Computed values

We ran r2SCAN+D3(BJ) on Cu2SnCl6 (space group R3) (+3% biaxial strain in the (0001) plane, other dimensions held) and found that its average distance from each atom to its closest neighbor is 2.270 Å, its minimum distance from Cl to its nearest neighbors is 2.238 Å and its longest Cl–X distance (X = first-shell neighbor) is 2.247 Å.
When Y4AgCd (space group P4/mmm) (on the lattice of Y4AgIn) is calculated with r2SCAN, the average distance from each atom to its closest neighbor is 3.192 Å and the Cd-site bond length averaged over the 12 nearest neighbours is 3.356 Å.
When Ga4PAs3 (space group I-42m) (on the lattice of Al4PAs3) is calculated with r2SCAN, the average distance from each atom to its closest neighbor is 2.408 Å and the Ga-site bond length averaged over the 4 nearest neighbours is 2.436 Å.
When TaPt$_2$ (space group No. 71) (+1.2% shear strain between [100] and [010]) is calculated with r2SCAN, the average distance from each atom to its closest neighbor is 2.779 Å, the minimum distance from Pt to its nearest neighbors is 2.779 Å and the longest Pt–X distance (X = first-shell neighbor) is 2.873 Å.
We ran PBEsol on LaY4Cu (space group P4/mmm) (on the lattice of LaY4Ag) and found that its average distance from each atom to its closest neighbor is 3.295 Å and its Cu-site bond length averaged over the 8 nearest neighbours is 3.013 Å.
When Y$_2$CN$_2$O$_2$ (space group No. 194) (+2.25% uniaxial strain along [0001], other dimensions held) is calculated with r2SCAN, the average distance from each atom to its closest neighbor is 1.801 Å, the minimum distance from O to its nearest neighbors is 2.229 Å and the longest O–X distance (X = first-shell neighbor) is 2.346 Å.
We ran r2SCAN on Al$_2$AsSb (space group No. 25) (on the lattice of Ga2AsSb) and found that its average distance from each atom to its closest neighbor is 2.516 Å and its Al-site bond length averaged over the 4 nearest neighbours is 2.558 Å.
When rutile SnO$_2$ (space group No. 136) (+4.5% shear strain between [001] and [110]) is calculated with r2SCAN, the average distance from each atom to its closest neighbor is 2.053 Å, the minimum distance from O to its nearest neighbors is 2.045 Å and the longest O–X distance (X = first-shell neighbor) is 2.096 Å.
We ran r2SCAN on Nb2MoCo (space group P4/mmm) (+3.6% uniaxial strain along [001], other dimensions held) and found that its average distance from each atom to its closest neighbor is 2.760 Å, its minimum distance from Mo to its nearest neighbors is 2.775 Å and its longest Mo–X distance (X = first-shell neighbor) is 3.196 Å.
When ScHf$_2$N$_2$ (space group No. 71) (on the lattice of ScTi2N2) is calculated with r2SCAN, the average distance from each atom to its closest neighbor is 2.095 Å and the Hf-site bond length averaged over the 4 nearest neighbours is 2.133 Å.
We ran r2SCAN on AgCu$_2$Al (space group No. 40) (on the lattice of AgCu2Sn) and found that its average distance from each atom to its closest neighbor is 2.680 Å and its Al-site bond length averaged over the 12 nearest neighbours is 2.824 Å.
We ran PBEsol on AuAsO$_2$ (space group No. 11) (+1.6% biaxial strain in the (001) plane, other dimensions held) and found that its average distance from each atom to its closest neighbor is 1.917 Å, its minimum distance from Au to its nearest neighbors is 2.045 Å and its longest Au–X distance (X = first-shell neighbor) is 2.060 Å.
We ran r2SCAN on ZnHfN$_2$ (space group No. 122) (+2.4% biaxial strain in the (001) plane, other dimensions held) and found that its average distance from each atom to its closest neighbor is 2.081 Å, its minimum distance from Hf to its nearest neighbors is 2.069 Å and its longest Hf–X distance (X = first-shell neighbor) is 2.069 Å.
When Cd3Hg3Se5Te (space group P3m1) (-1.5% biaxial strain in the (10-10) plane, other dimensions held) is calculated with r2SCAN, the average distance from each atom to its closest neighbor is 2.651 Å, the minimum distance from Se to its nearest neighbors is 2.623 Å and the longest Se–X distance (X = first-shell neighbor) is 2.663 Å.
When Mg$_2$CdZn$_2$S$_5$ (space group No. 119) (+3% biaxial strain in the (001) plane, other dimensions held) is calculated with r2SCAN, the average distance from each atom to its closest neighbor is 2.455 Å, the minimum distance from Cd to its nearest neighbors is 2.572 Å and the longest Cd–X distance (X = first-shell neighbor) is 2.572 Å.
When RbCdP (space group P63/mmc) (on the lattice of KCdP) is calculated with r2SCAN, the average distance from each atom to its closest neighbor is 2.877 Å and the Rb-site bond length averaged over the 12 nearest neighbours is 3.553 Å.
We ran r2SCAN on LaNiZnSi (space group No. 160) (on the lattice of LaNiZnAl) and found that its average distance from each atom to its closest neighbor is 2.608 Å and its Si-site bond length averaged over the 6 nearest neighbours is 2.550 Å.
When Mg$_2$SeTe (space group No. 123) (+1.12% shear strain between [100] and [001]) is calculated with HSE06, the average distance from each atom to its closest neighbor is 2.848 Å, the minimum distance from Te to its nearest neighbors is 2.848 Å and the longest Te–X distance (X = first-shell neighbor) is 2.859 Å.
When CuAlGaS$_3$Br (space group No. 8) (+4.5% shear strain between [001] and [010]) is calculated with r2SCAN, the average distance from each atom to its closest neighbor is 2.263 Å, the minimum distance from Al to its nearest neighbors is 2.254 Å and the longest Al–X distance (X = first-shell neighbor) is 2.300 Å.
We ran r2SCAN on Hf2ZrVN4 (space group Pmm2) (on the lattice of Hf2ZrTaN4) and found that its average distance from each atom to its closest neighbor is 2.237 Å and its V-site bond length averaged over the 6 nearest neighbours is 2.231 Å.
When MgRh2Ga (space group Fm-3m) (on the lattice of MgRh2Si) is calculated with r2SCAN, the average distance from each atom to its closest neighbor is 2.577 Å and the Ga-site bond length averaged over the 8 nearest neighbours is 2.577 Å.
We ran r2SCAN on GaAlN$_2$ (space group No. 59) (+4.5% shear strain between [010] and [001]) and found that its average distance from each atom to its closest neighbor is 2.035 Å, its minimum distance from Ga to its nearest neighbors is 2.060 Å and its longest Ga–X distance (X = first-shell neighbor) is 2.118 Å.
When In$_3$Al$_2$P$_2$As$_3$ (space group No. 44) (+3% shear strain between [100] and [001]) is calculated with HSE06, the average distance from each atom to its closest neighbor is 2.505 Å, the minimum distance from P to its nearest neighbors is 2.404 Å and the longest P–X distance (X = first-shell neighbor) is 2.561 Å.
When La$_2$InCuSi$_2$ (space group No. 187) (on the lattice of La2AgCuSi2) is calculated with r2SCAN, the average distance from each atom to its closest neighbor is 2.731 Å and the In-site bond length averaged over the 3 nearest neighbours is 2.518 Å.
When ZrS$_2$ (space group No. 227) (on the lattice of TiS2) is calculated with r2SCAN, the average distance from each atom to its closest neighbor is 2.507 Å and the Zr-site bond length averaged over the 6 nearest neighbours is 2.507 Å.
We ran HSE06 on Pb2CdSnSe4 (space group R3m) (+1.6% uniaxial strain along [0001], other dimensions held) and found that its average distance from each atom to its closest neighbor is 2.945 Å, its minimum distance from Sn to its nearest neighbors is 2.959 Å and its longest Sn–X distance (X = first-shell neighbor) is 3.086 Å.
When Sn$_3$Pt$_2$S$_8$Se$_2$ (space group No. 156) (-1.5% uniaxial strain along [11-20], other dimensions held) is calculated with r2SCAN+D3(BJ), the average distance from each atom to its closest neighbor is 2.504 Å, the minimum distance from Pt to its nearest neighbors is 2.399 Å and the longest Pt–X distance (X = first-shell neighbor) is 2.485 Å.
When α-HgS (-4.5% biaxial strain in the (10-10) plane, other dimensions held) is calculated with r2SCAN+D3(BJ), the average distance from each atom to its closest neighbor is 2.399 Å and the minimum distance from Hg to its nearest neighbors is 2.398 Å.
When Y3InO (space group Pm-3m) (on the lattice of Y3AlO) is calculated with r2SCAN, the average distance from each atom to its closest neighbor is 2.555 Å and the In-site bond length averaged over the 12 nearest neighbours is 3.337 Å.
When TaMo$_3$ (space group No. 71) (+4.5% shear strain between [010] and [001]) is calculated with r2SCAN, the average distance from each atom to its closest neighbor is 2.737 Å, the minimum distance from Ta to its nearest neighbors is 2.757 Å and the longest Ta–X distance (X = first-shell neighbor) is 2.788 Å.
We ran r2SCAN on Ba2AgSb (space group Fm-3m) (on the lattice of Ca2AgSb) and found that its average distance from each atom to its closest neighbor is 3.264 Å and its Ba-site bond length averaged over the 8 nearest neighbours is 3.264 Å.
When Sr$_2$CuO$_2$Cl (space group No. 166) (on the lattice of Sr2CuO2Br) is calculated with r2SCAN, the average distance from each atom to its closest neighbor is 2.258 Å and the Cl-site bond length averaged over the 6 nearest neighbours is 3.227 Å.